First-principles data

| crystal | symmetry | theory | θD^el [K] |
|---|---|---|---|
| Ru5 Ta1 | Cmmm | HSE06 | 464.4 |
| Al4 As1 Ga1 Sb4 | Imm2 | PET-MAD-S 1.6 (machine-learned potential) | 286.3 |
| TiGeAs | I4mm | GGA-PBEsol | 520.7 |
| Ca3 S2 Te1 | P-3m1 | GGA-PBEsol | 359.9 |
| Hf1 N2 Y1 | R-3m | GGA-PBEsol | 582.0 |
| MgAl2Te4 | I-4 | GGA-PBEsol | 195.5 |
| Sr2Ta2O7 | C2/m | MACE-MPA-0 (machine-learned potential) | 256.4 |
| Al1 Ga1 P2 | P21/m | PET-OMAD-S (machine-learned potential) | 423.6 |
| MgBeZn2S4 | R3m | GGA-PBEsol | 384.3 |
| In2Al2As3Sb | Amm2 | GGA-PBEsol | 271.4 |
| Y2SSeH2 | P-3m1 | vdW-DF3-opt2 | 489.4 |
| Rh1 Ti2 Zr1 | P4/mmm | HSE06 | 349.3 |